Calculated properties

* TiCu5Ag3 [Imm2]: EAM (force field) mean atomic volume 15 A^3/atom
* Ag3Cu4 [I4/mmm], (100) surface, 4.2 Å film: r2SCAN meta-GGA average nearest-neighbor distance ⟨d_NN⟩ 2.537 angstrom, slab thickness between the outermost nuclei 2.938 angstrom, minimum nearest-neighbour distance 2.411 angstrom
* HgCdSSe [P3m1], (11-20) slab, thickness t = 6.4 Å: GGA-PBEsol VBM depth below vacuum 5.8 eV
* orthorhombic YMnAlS4 (yttrium manganese aluminum sulfide) [Imma, orthorhombic], neutral antisite Y on the Mn sublattice, 28-atom host supercell: HSE06 hybrid DFT (remark: not the ground state) total spin moment m_s of the cell 14.19 Bohr magnetons, maximum spin magnetic moment on a single atom 4.501 Bohr magnetons
* Ag2ClBr [I-42d]: DFT-LDA calculated width of the largest electronic gap close to E_F 0.851 eV, calculated E_LUMO − E_HOMO 0.851 eV
* IrVNbTi, (110) slab, approx. thickness 13 Å, Co instead of the outermost Ir: GGA-PBEsol average nearest-neighbor distance ⟨d_NN⟩ 2.548 angstrom, thickness between the outermost atoms 11.00 angstrom, distance from a substituted site to the nearest host atom in the film 2.386 angstrom
* L21 AlNi2Sc, Co at the Ni position (Co_Ni), 1 of 16 replaced: r2SCAN meta-GGA density of states within about 0.4 eV of the Fermi energy 0.631 states/eV per atom
* Al6C3N2 [R-3m]: HSE06 hybrid DFT calculated E_LUMO − E_HOMO 0.373 eV